- Ga2SiGeO6 (P31m): TPSS hole effective mass (harmonic mean over directions) 1.001 m0
- UNi$_{2}$P$_{2}$ (I4/mmm), +2.25% uniaxial strain along [110]: rev-vdW-DF2 (remark: doubtful: the average over energy may be far from the value at the Fermi level itself, and can even change the other way) N(E) within ~0.2 eV of E$_{F}$ 1.289 states/eV per atom
- α-KrF$_{2}$, at 2 GPa: r2SCAN+D3(BJ) min. optical phonon freq. at Γ (imag. as negative) 168.0 1/cm
- Cd3SSe2 (P3m1): r²SCAN ΔH$_{f}$ -0.76 eV atom⁻¹